According to CCSD(T)//ωB97X-D3(BJ), the reaction TeO(OH)2(g) + e⁻ → TeO(OH)(g) + OH⁺(g) + 2e⁻ (remark: not checked against measurements) has a minimum energy thermochemically required for the reaction at 0 K of 16.20 eV. According to PBE0-D3(BJ)//ωB97X-D3(BJ), the dipolar dissociation (DD) of an isolated V(SiH3)3 molecule by electron impact to give SiH3⁻ and isomerized V(SiH3)2⁺ (remark: not checked against measurements) has a minimum energy thermochemically required for the reaction at 0 K of 6.00 eV. According to PBE0-D3(BJ)//ωB97X-D3(BJ), the gas-phase dissociative ionization e⁻ + W(CO)4(CNMe) → W(CO)3(CNMe)⁺ + CO + 2 e⁻ (CNMe: methyl isocyanide) (remark: not checked against measurements) has a minimum energy thermochemically required for the reaction at 0 K of 9.33 eV. According to ωB97M-V//ωB97X-D3(BJ), the gas-phase dissociative electron attachment e⁻ + SiCl3(OtBu) → SiCl3⁻ + OtBu (remark: not checked against measurements) has a minimum energy thermochemically required for the reaction at 0 K of 2.11 eV. According to B2GP-PLYP-D3(BJ)//ωB97X-D3(BJ), the gas-phase dissociative electron attachment e⁻ + MnCp2 → MnCp⁻ + Cp (remark: not checked against measurements; a ground state's spin is unsure) has a minimum energy thermochemically required for the reaction at 0 K of 2.03 eV. At the B2GP-PLYP-D3(BJ)//ωB97X-D3(BJ) level, the gas-phase dissociative ionization e⁻ + NiCl2(SMe2) → NiCl(SMe2)⁺ + Cl + 2 e⁻ (remark: not checked against measurements) shows a minimum energy thermochemically required for the reaction at 0 K of 10.92 eV. According to PBE0-D3(BJ)//ωB97X-D3(BJ), the gas-phase ion-pair formation e⁻ + ZrF(NMe2)2 → Zr(NMe2)2⁺ + F⁻ + e⁻ (remark: not checked against measurements) has a minimum energy thermochemically required for the reaction at 0 K of 9.02 eV. At the r²SCAN-D4//ωB97X-D3(BJ) level, the gas-phase dissociative electron attachment e⁻ + Te(tBu)F → TeF⁻ + tBu (remark: not checked against measurements) shows a minimum energy thermochemically required for the reaction at 0 K of -0.18 eV. According to B2GP-PLYP-D3(BJ)//ωB97X-D3(BJ), the gas-phase dissociative electron attachment e⁻ + GeH2(NMe3) → GeH(NMe3) + H⁻ (remark: not checked against measurements) has a minimum energy thermochemically required for the reaction at 0 K of 2.44 eV. At the CCSD(T)//ωB97X-D3(BJ) level, the gas-phase ion-pair formation e⁻ + CH2NMe2 → NMe2⁺ + CH2⁻ + e⁻ (parent molecule: dimethylaminomethyl radical) (remark: not checked against measurements; a ground state's spin is unsure; the ion is taken intact, though it has a lower isomer) shows a minimum energy thermochemically required for the reaction at 0 K of 12.39 eV. According to CCSD(T)//ωB97X-D3(BJ), the AlH2(C2H4)⁺ + H + 2e⁻ channel in electron ionization of gaseous AlH3(C2H4) (remark: not checked against measurements) has a minimum energy thermochemically required for the reaction at 0 K of 9.68 eV. At the r²SCAN-D4//ωB97X-D3(BJ) level, the gas-phase ion-pair formation e⁻ + TiF2(NH2) → TiF2⁺ + NH2⁻ + e⁻ (remark: not checked against measurements) shows a minimum energy thermochemically required for the reaction at 0 K of 11.44 eV. At the CCSD(T)//ωB97X-D3(BJ) level, the reaction ZrH3Cl(g) + e⁻ → ZrH3⁺(g) + Cl⁻(g) + e⁻ (remark: not checked against measurements) shows a minimum energy thermochemically required for the reaction at 0 K of 9.19 eV. According to ωB97M-V//ωB97X-D3(BJ), the gas-phase dissociative ionization e⁻ + IrCp(CO) → IrCp⁺ + CO + 2 e⁻ (remark: not checked against measurements; a ground state's spin is unsure) has a minimum energy thermochemically required for the reaction at 0 K of 9.15 eV. According to B2GP-PLYP-D3(BJ)//ωB97X-D3(BJ), the dissociative (e,2e) reaction of gas-phase CoCl(CO) leading to neutral Co(CO) and the Cl⁺ ion (remark: not checked against measurements) has a minimum energy thermochemically required for the reaction at 0 K of 17.79 eV. At the PBE0-D3(BJ)//ωB97X-D3(BJ) level, the gas-phase dissociative electron attachment e⁻ + MoCl(CO)5 → MoCl(CO)4⁻ + CO (remark: not checked against measurements) shows a minimum energy thermochemically required for the reaction at 0 K of -2.30 eV. At the PBE0-D3(BJ)//ωB97X-D3(BJ) level, the gas-phase dissociative ionization e⁻ + ZrEtCl → ZrEt⁺ (rearranged) + Cl + 2 e⁻ (remark: not checked against measurements; a ground state's spin is unsure) shows a minimum energy thermochemically required for the reaction at 0 K of 11.09 eV. At the r²SCAN-D4//ωB97X-D3(BJ) level, the gas-phase ion-pair formation e⁻ + Mg(NHMe)2 → Mg(NHMe)⁻ + NHMe⁺ (rearranged) + e⁻ (remark: not checked against measurements) shows a minimum energy thermochemically required for the reaction at 0 K of 8.10 eV. According to r²SCAN-D4//ωB97X-D3(BJ), the C2F4⁺ + F + 2e⁻ channel in electron ionization of gaseous C2F5 (parent molecule: pentafluoroethyl radical) (remark: not checked against measurements) has a minimum energy thermochemically required for the reaction at 0 K of 12.89 eV. According to B2GP-PLYP-D3(BJ)//ωB97X-D3(BJ), the gas-phase dissociative electron attachment e⁻ + WO2(OiPr)2 → WO(OiPr)2 + O⁻ (remark: not checked against measurements) has a minimum energy thermochemically required for the reaction at 0 K of 5.74 eV. At the ωB97M-V//ωB97X-D3(BJ) level, the gas-phase ion-pair formation e⁻ + GaMe2(O2CH) → GaMe(O2CH)⁺ + CH3⁻ + e⁻ (remark: not checked against measurements) shows a minimum energy thermochemically required for the reaction at 0 K of 9.95 eV. At the r²SCAN-D4//ωB97X-D3(BJ) level, the dipolar dissociation (DD) of an isolated NiPr molecule by electron impact to give CH3⁻ and isomerized CH3CHN⁺ (parent molecule: isopropylnitrene) (remark: not checked against measurements) shows a minimum energy thermochemically required for the reaction at 0 K of 7.48 eV. According to B2GP-PLYP-D3(BJ)//ωB97X-D3(BJ), electron-impact ion-pair formation of Cu⁺ and Br⁻ from gas-phase CuBr (remark: not checked against measurements) has a minimum energy thermochemically required for the reaction at 0 K of 7.81 eV. At the PBE0-D3(BJ)//ωB97X-D3(BJ) level, the gas-phase dissociative electron attachment e⁻ + SnF4(NCMe) → SnF3(NCMe)⁻ (as loosely held pieces) + F (NCMe: acetonitrile) (remark: not checked against measurements) shows a minimum energy thermochemically required for the reaction at 0 K of 0.43 eV.